Computed values

We ran GGA-PBEsol on W on Mo's site in a stack of monoclinic HfO2(010) between Mo(110) electrodes with 5.6 more O per nm² (outermost electrode layer at interface 1, site coordinated by 9 Mo + 2 O, 9.4×10¹³ cm⁻²) (remark: one site in one model; not checked against measurements) and found that its formation energy at the electrode's Fermi level (against bcc W and bcc Mo) is 0.25 eV.